interstitial O atom in the vicinity of the a-HfO$_{2}$/a-In$_{3}$GaZn$_{2}$O$_{8}$ interface, inside the amorphous HfO$_{2}$ film, 2.8 Å off interface 1, +2 state bonded to 3 hafnium and 1 oxygen, -2 state bonded to 3 hafnium | DFT-HSE06 (remark: one site in one model; includes a wider rearrangement of the stack; the defect moves or rebonds away from this site; this method missed its lab check) | (0/-2) charge transition level above the VBM of amorphous In$_{3}$GaZn$_{2}$O$_{8}$: 1.13 eV | CTL (0/-2) depth below the a-In$_{3}$GaZn$_{2}$O$_{8}$ CBM: 1.13 eV | (0/-2) charge transition level above the VBM of amorphous HfO$_{2}$: 1.57 eV | CTL (0/-2) depth below the a-HfO$_{2}$ CBM: 3.98 eV
missing In atom with H added, near the boundary of amorphous Al$_{2}$O$_{3}$ on amorphous In$_{3}$GaZn$_{2}$O$_{8}$, z = 2.3 Å into amorphous In$_{3}$GaZn$_{2}$O$_{8}$, with z = 0 at interface 1 | HISS (remark: one site in one model; a metastable level in HSE06; the defect moves or rebonds away from this site; includes a wider rearrangement of the stack; the same calculation in HSE06 missed its lab check) | (-1/-2) charge transition level above the VBM of amorphous In$_{3}$GaZn$_{2}$O$_{8}$: 1.28 eV